Formula; Symmetry; Theory; Unscreened plasma frequency [eV]; rms electron group velocity at E_F [×10⁵ m/s]; λ × ρ_0 [×10⁻¹⁶ Ω m²]; ħω_p,min [eV]; Largest principal value of ω_p [eV]; Best-axis ρλ [×10⁻¹⁶ Ω m²]
ScTi2Cu4; #139; DFT-r2SCAN; 3.81; 3.83; 13.9; 2.70; 4.25; 11.5